Computed values

- ZrSn3Se2S6 (space group C2/m): PET-MAD-S 1.6+D3(BJ) (machine-learned potential) atomic volume 23.7 A^3/atom
- Bi2FeAlO6 (space group R3): PET-OMat-S (machine-learned potential) atomic volume 12.1 A^3/atom